Computed values

| compound | system | method | remark | result |
|---|---|---|---|---|
| amorphous InGaZnO$_4$ generated with a cooling rate of 3 K/ps | O atom (bonded to 2 In, 1 Ga and 1 Zn at 1.89 to 2.43 Å), defect-free quenched configuration #2 | r²SCAN | such values missed their lab check; a learned potential made the glass | NQCC C_Q for ¹⁷O 2.80 MHz; EFG asymmetry parameter η 0.67 |
| amorphous oxide with a metal composition of In:Ga:Zn = 3:1:1 | O atom (bonded to 2 In and 2 Zn; 3.76 Å from the defect) at interstitial H (charge +1; as a hydroxyl; nearest metals Ga at 2.5 Å, Zn at 2.6 Å, In at 2.7 Å, In at 2.9 Å and In at 3.1 Å) | r²SCAN | such values missed their lab check; a learned potential made the glass | NQCC C_Q for ¹⁷O -4.55 MHz; EFG asymmetry parameter η 0.49 |
| amorphous oxide with a metal composition of In:Ga:Zn = 1:3:2 | O atom (bonded to 1 In and 2 Ga; 3.80 Å from the defect) at interstitial H (charge -1; as H on metal; nearest metals Zn at 1.6 Å, Ga at 2.2 Å, Zn at 2.7 Å, Ga at 2.9 Å and In at 3.0 Å) | HSE06 on r2SCAN geometries | such values missed their lab check; a learned potential made the glass; usually not the lowest form at this charge | NQCC C_Q for ¹⁷O 5.19 MHz |